ZrO2 [Pca21], Rh on Zr's site by DFT-HSE06 → r_min(Rh–O), charge state q = -1 2.00 angstrom, off-center distance of the Rh dopant, charge state -1 0.37 angstrom, r_min(Rh–O), charge state q = -2 2.07 angstrom, off-center distance of the Rh dopant, charge state -2 0.34 angstrom, r_min(Rh–O), charge state q = -3 2.00 angstrom, off-center distance of the Rh dopant, charge state -3 0.98 angstrom
ZnInGaO₄ [R3m], Rh_In by DFT-r2SCAN → r_min(Rh–O), charge state q = +2 1.99 angstrom, off-center distance of the Rh dopant, charge state +2 0.01 angstrom, r_min(Rh–O), charge state q = +1 2.02 angstrom, off-center distance of the Rh dopant, charge state +1 0.01 angstrom, r_min(Rh–O), charge state q = 0 2.08 angstrom, off-center distance of the Rh dopant, charge state 0 0.02 angstrom